Computed values

1. w-ZnO:Mn with Mn at 25% of cation sites, σ = 0, single SQS configuration, Zn₃₆Mn₁₂O₄₈: LDA (remark: not checked against measurements; an electronic state is unsure) lattice constant a 3.212 Å, lattice constant c 5.198 Å
2. AlN (wurtzite), Li content 12.5% and Si content 25% of cation sites, fully relaxed, one Al₃₀Si₁₂Li₆N₄₈ SQS, uniform switching through the layered hexagonal (P6_3/mmc) structure: GGA-PBEsol (remark: not checked against measurements) switching barrier 189.0 meV per formula unit, energy of the reversed state relative to the start, with the dopants left in place -0.2 meV per formula unit, spontaneous polarization (half the charge switched along c) 138.5 μC/cm²
3. amorphous Ga-Zn oxide (Ga:Zn = 1:1), Ga atom (bonded to 5 O at 1.86 to 2.11 Å), defect-free, quenched sample 7: r2SCAN with semicore states (remark: such values missed their lab check; a learned potential made the glass) quadrupole coupling C_Q of ⁷¹Ga 18.1 MHz
4. HfN in No. 225, added Pt atom, on a N site, having kicked out the N atom: r²SCAN Bader charge of Pt -1.53 e, magnetic moment of Pt 0 μB, relaxation volume 28.8 Å³, shortest Pt-N distance 2.00 Å, shortest Pt-Hf distance 2.43 Å
5. monoclinic ZrO₂, nearest-neighbor Cl_{O}–Nb_{Zr} pair, charge 0, spin 1, on the O site with 3 Zr at a mean 2.09 Å, about C1 symmetry, nucleus: O with 3 Zr at 2.14 to 2.22 Å and 1 Nb at 2.18 Å, 2.18 Å from the atom with the most spin: PBEsol on HSE06 geometries isotropic ¹⁷O hyperfine coupling a 0.50 MHz, axial ¹⁷O hyperfine coupling b (A∥ = a + 2b) 2.20 MHz, quadrupole coupling eQVzz/h of ¹⁷O 0.68 MHz, net spin on the atom (in its Voronoi cell) 0.069 electrons
6. o-phase Hf₀.₅Zr₀.₅O₂(100) on an amorphous SiO₂ layer, O atom (bonded to 2 Hf at 1.99 to 2.66 Å and 1 Zr at 2.02 Å; 2.9 Å from the defect's centre; 3.1 Å into the orthorhombic Hf0.5Zr0.5O2 from the interface) at an O vacancy (charge 0; 4.5 Å into the orthorhombic Hf0.5Zr0.5O2 from the interface) in a stack: PBEsol ΔSCF on HSE06 geometries (remark: atoms' shifts narrowly missed their lab check; one small model of the interface; the alloy is an ordered stand-in) core-level O 1s binding-energy shift (relative to the mean line inside the orthorhombic Hf0.5Zr0.5O2 without the defect) -0.72 eV, initial-state part of the O 1s shift (relative to the mean line inside the orthorhombic Hf0.5Zr0.5O2 without the defect) -0.54 eV, final-state (screening) part of the O 1s shift (relative to the mean line inside the orthorhombic Hf0.5Zr0.5O2 without the defect) -0.18 eV
7. fluorinated monoclinic HfO₂(-111) surface (18.3 F/nm²), S atom (bonded to H and C, and to Hf of the surface) of intact adsorbed BuSH, coverage 0.76 × 10¹⁴ cm⁻²: r2SCAN+rVV10 (remark: the surface is metastable, as it has a lower form; a bond of the surface opens) bond length S-H 1.34 Å, bond length S-C 1.83 Å, bond length S-Hf (to the surface) 2.90 Å, height above the adsorbate-free surface's top heavy atom 0.7 Å
8. Si-Ge bond breaking by H2O, with assistance from NH₃, in the water-solvated SiH(OH)₂-GeH₃ cluster model of SiGe, associative pathway, 3 additional explicit waters, etchant concentration 1 mol/L: r2SCAN-D4/SMD//B3LYP-D4 (remark: this method missed its lab check) Gibbs energy of the reactant complex relative to the separated reactants (25 °C) 2.3 kJ/mol, Gibbs energy of the first transition state relative to the separated reactants (Si-O forms and H transfer, 25 °C) 44.0 kJ/mol, Gibbs energy of the first intermediate relative to the separated reactants (adduct, 25 °C) 34.2 kJ/mol, Gibbs energy of the second intermediate relative to the separated reactants (with the bond broken and a new group on the center, 25 °C) -13.7 kJ/mol, Gibbs energy of the third transition state relative to the separated reactants (H transfer, 25 °C) -8.5 kJ/mol, Gibbs energy of the product complex relative to the separated reactants (25 °C) -82.3 kJ/mol
9. 4H-SiC, point defect Ag_{Si}, 4H polytype, charge +1, spin 1, on the hexagonal site of Si, about C1 symmetry, nucleus: Si with 4 C at 1.86 to 1.89 Å, 1.86 Å from the atom with the most spin: PBEsol on HSE06 geometries net spin on the atom (in its Voronoi cell) 0.012 electrons
10. non-crystalline In–Ga–Zn oxide with [In]:[Ga]:[Zn] = 5:1:6, Zn atom (bonded to 4 O; 2.71 Å from the defect) at interstitial H (charge -1; as a hydroxyl; nearest metals Zn at 2.5 Å, Zn at 2.6 Å, Ga at 2.6 Å, Zn at 2.7 Å and Zn at 3.0 Å): r²SCAN (remark: not checked against measurements; a learned potential made the glass; it may ionize in a larger cell; metals trap two of the electrons, and in HSE06 such forms are almost never as stable as charge +1; includes a lasting rearrangement of the glass; without the cell's charged background, about 0.2 eV higher per unit of positive charge; with the core hole its sign may differ) initial-state Zn 1s binding-energy shift (relative to its element's mean in the defect-free film) 0.08 eV, initial-state Zn 1s binding-energy shift (relative to the same atom without the defect) 0.46 eV
11. amorphous Ga-Zn oxide (Ga:Zn = 2:1), Ga atom (bonded to 4 O; 3.90 Å from the defect) at interstitial H (charge -1; as H on metal; nearest metals Ga at 1.5 Å, Ga at 3.3 Å, Zn at 3.3 Å, Ga at 3.3 Å and Ga at 3.4 Å): r²SCAN (remark: such values missed their lab check; a learned potential made the glass; usually not the lowest form at this charge; includes a lasting rearrangement of the glass) quadrupole coupling C_Q of ⁷¹Ga 19.3 MHz, field-gradient asymmetry η 0.53
12. ZnSe (F-43m) with I on 3.12% of the Se sites (6.9×10²⁰ cm⁻³), periodic array of neutral dopants, at the undoped r2SCAN lattice, no spin-orbit coupling: LAK on r2SCAN geometries (remark: the same calculation in HSE06 missed its lab check) calculated change in the band gap on doping (between the host-like band edges) 0.025 eV
13. amorphous In-Ga oxide (In:Ga = 2:1), Ga atom (bonded to 4 O; to 5 O without the defect; 2.42 Å from the defect) at an O vacancy (charge +2; the missing O was bonded to 3 In and 1 Ga; nearest metals In at 2.3 Å, Ga at 2.4 Å, In at 2.5 Å, In at 3.2 Å and Ga at 3.5 Å): r²SCAN (remark: such values missed their lab check; a learned potential made the glass) quadrupole coupling C_Q of ⁷¹Ga 20.1 MHz, field-gradient asymmetry η 0.76
14. c-In₂O₃, nearest-neighbor Mo_{In}–Fᵢ pair, charge 0, spin 1, on the In site with 6 O at a mean 2.19 Å, about C1 symmetry, nucleus: In with 6 O at 2.11 to 2.21 Å, 3.41 Å from the atom with the most spin: PBEsol on HSE06 geometries quadrupole coupling eQVzz/h of ¹¹⁵In 181 MHz, net spin on the atom (in its Voronoi cell) 0.010 electrons
15. Mg₃CdTe₄ in No. 215, point defect Cuᵢ, alloy with ordered site occupancies, growth conditions best suited to forming the defect, μ_Cu − μ_Cu(elemental) = 0 eV: r2SCAN+rVV10 with HSE06 band edges (remark: a lower state may be missing; not checked against measurements) formation energy with Fermi level at valence band top (charge +1) -0.34 eV, formation energy with Fermi level at valence band top (charge 0) 2.27 eV, formation energy with Fermi level at valence band top (charge -1) 4.47 eV, formation energy with Fermi level in mid gap 1.04 eV
16. GaN, nearest-neighbor Ca_{Ga}–Fe_{Ga} pair, ground-state configuration in each charge state: DD-r2SCAN (remark: not checked against measurements) transition level above valence band (+1/0) 0.34 eV, pressure coefficient of the transition level's height above the valence band (+1/0) -4 meV/GPa, pressure coefficient of the transition level's depth below the conduction band (+1/0) 42 meV/GPa
17. thermal atomic layer deposition of Mo₂N from MoF₆ followed by (CH₃)₂NNH₂ on the Mo/N-terminated (001) surface of β-Mo₂N, doses: 10 Pa for 2 s then 100 Pa for 10 s, with 5 s purges: a mean-field microkinetic model on RPBE//rev-vdW-DF2 (worse than guessing on published processes) (remark: this model missed its lab check; the model lacks some of a nitride's states, so a lack of growth may be false; no growth of Mo2N, with solid MoF3 favoured; that may be false, as this functional puts deposition too far uphill) net Mo growth per cycle (400 °C) 0.00 atoms/nm², net N growth per cycle (400 °C) 0.00 atoms/nm²
18. gas-phase oxidative addition Rh(C₂H₄)₂(acac) + CH₄ → RhH(C₂H₄)₂(acac)(CH₃), acac: acetylacetonate: ωB97X-D3(BJ) (remark: a species has a lower, rearranged form) reaction entropy at 298 K and 1 bar -119.6 J/(mol K), zero-point contribution to the reaction enthalpy 1.5 kJ/mol
19. non-crystalline In–Ga–Zn oxide with [In]:[Ga]:[Zn] = 1:4:1, Ga atom (neighbours O at 1.83, 1.89 and 1.91 Å; H at 1.55 Å; nearest metal Zn at 3.12 Å; 1.55 Å from the defect) at an O vacancy with one H 2.5 Å away (charge +1; as H on metal; the missing O was bonded to 3 Ga; the metals nearest to the vacant site are Ga at 1.8 Å, Ga at 2.2 Å, Ga at 2.3 Å, Zn at 2.8 Å and Ga at 3.1 Å): LAK ΔSCF on r2SCAN geometries (remark: not checked against measurements; a learned potential made the glass; without the cell's charged background, about 0.2 eV higher per unit of positive charge) core-level Ga 2p binding-energy shift (relative to its element's mean in the defect-free film) -0.28 eV
20. isolated Nb atom on substrate-free 1T-ZrS₂ single layer with a cross-layer S vacancy pair on nearest-neighbour top and bottom sites: rev-vdW-DF2 on r2SCAN+rVV10 geometries (remark: the same calculation in r2SCAN+rVV10 missed its lab check; includes a lasting relaxation of the sheet; the empty opening is metastable) binding energy (at its deepest site, against the free atom, positive if bound) 6.00 eV, energy relative to the free atom (at the transition state for passing through) -4.26 eV, energy relative to an adatom on the pristine sheet (at its deepest site) -0.22 eV, energy relative to an adatom on the pristine sheet (at the transition state for passing through) 1.53 eV
21. CH₃CH(CH₃)NCHCH₃ adsorbed on the Co/Si-terminated CoSi₂(110) surface: detailed balance with unit sticking on rev-vdW-DF2 (remark: this method missed its lab check on binding energies) log10 of the desorption rate constant in s⁻¹ (200 °C) 1.5, log10 of the desorption rate constant in s⁻¹ (300 °C) 4.4, log10 of the desorption rate constant in s⁻¹ (400 °C) 6.5
22. NiAl in No. 221, C-O pair (both atoms off-center substitutionals on Ni sites), CsCl-type, 108 sites, relaxed pair distance 2.76 Å, unrelaxed site spacing 2.86 Å, sharing 2 host nearest neighbours, C neighbours 1 Ni + 4 Al, O neighbours 4 Al + 1 Ni: PBEsol on rescaled r2SCAN geometries (remark: not checked against measurements; the lone C has another site of nearly the same energy; may include binding to the vacancies beside the guests) binding energy (positive if they attract) 0.362 eV
23. pristine In₀.₅Ga₀.₅As(110), etch step *Ga + *AsH2 + HF(g) → *Ga-F + AsH3(g) (HF turning AsH2 into AsH3, with its F going to Ga; once the site has reacted with 2 HF), 1.46 nm² supercell: HSE06-D3(BJ)//r2SCAN+rVV10 (remark: not checked against measurements; a better way to the gas may need less; the alloy is an ordered stand-in) desorption energy of the gaseous product 1.03 eV
24. solid Ru(thd)3, ordered model of a disordered molecular solid, space group C2/c, 4 formula units in the primitive cell, assumed isostructural with the scandium analog: r2SCAN+rVV10//rev-vdW-DF2 (remark: the same calculation in rev-vdW-DF2 missed its lab check on differences between like compounds) static sublimation energy (no vibrations) 158.2 kJ/mol, sublimation enthalpy at 298 K (estimated as the static energy minus 2RT) 153.3 kJ/mol
25. bare Ta(110), reaction SiH2Cl2 → SiH2Cl* + Cl* (dissociative adsorption), 1.23 nm² cell: r2SCAN+rVV10 (remark: this method missed its lab check on barriers; no saddle was found) activation barrier (from the start of the path) 0.00 eV
26. AlN, nearest-neighbor Hf_{Al}–Hᵢ pair, charge 0, Cs symmetry, atom: the defect's H, with 2 Al, 1 Hf and 1 N as neighbours: r²SCAN single-atom (Einstein) wavenumber (stiffest axis, with all other atoms held) 1876 cm-1, single-atom (Einstein) wavenumber (middle axis, with all other atoms held) 1461 cm-1, single-atom (Einstein) wavenumber (softest axis, with all other atoms held) 1261 cm-1
27. HfSiO4 in I41/amd, P on Si's site next to Si on Hf's site, in its lowest form at each charge: HSE06 (remark: the supercell may bias an open shell's anisotropy; its two charges lie on unlike sites or axes; not checked against measurements) transition level above the valence band top at a hydrostatic volume change of -1.5% (0/-1) 5.317 eV, transition level above the valence band top at a hydrostatic volume change of +1.5% (0/-1) 4.939 eV, transition level above the valence band top at +2% biaxial strain in the (001) plane (0/-1) 4.796 eV, transition level above the valence band top at -1% strain under uniaxial stress along [100] in the most favourable orientation (0/-1) 5.270 eV, transition level above the valence band top at +1% strain under uniaxial stress along [100] in the most favourable orientation (0/-1) 5.067 eV
28. dissociation step *CCCHCHCO → *CHCHCC + *CO on the (100) facet of Rh: r2SCAN+rVV10//rev-vdW-DF2 (remark: not checked against measurements) reaction energy (each species adsorbed separately) -0.45 eV
29. GaAlSb2 in P-4m2, Hf on Al's site, an ordered alloy: r2SCAN+rVV10 Bader charge of the Hf atom (defect charge +1) 1.60 e, Bader charge of the Hf atom (defect charge 0) 1.46 e
30. single Nb atom on free-standing monolayer 1H-WS₂ with one S of the top layer substituted by O: rev-vdW-DF2 on r2SCAN+rVV10 geometries (remark: not checked against measurements; a trap on the path costs more to leave; from below, a trap on the path costs more to leave; assumes that the spin changes freely) barrier to pass through the sheet from where it lands (from above) 2.94 eV, barrier to pass through the sheet from where it lands (from below) 2.44 eV
31. pristine Ru(0001), band of the antisymmetric Ga-C stretch of CH3 bonded to Ga (one mode per cell) at the reacting site after the step GaMe3 → GaMe2* + Me*, 1.0 nm² supercell: rev-vdW-DF2 (remark: such values missed their lab check in r2SCAN+rVV10; the product may have lower forms) harmonic wavenumber 511 cm-1
32. hydroxylated (101) face of α-cristobalite SiO₂ with 4.9 OH nm⁻² present as single silanols, band of the O-H stretch of OH bonded to Hf (the 3rd highest in wavenumber of 3 such; one mode per cell) at the reacting site before the step Hf-O-H* + AlMe3 → Hf-O-AlMe2* + CH4 (earlier: HfCl4 binds at O-H and loses Cl as HCl, then H2O replaces the grafted group's Cl with OH, releasing HCl (three times)), 1.6 nm² supercell: r2SCAN+rVV10 (remark: not checked against measurements) infrared intensity (per cell, field normal to the surface) 19 km/mol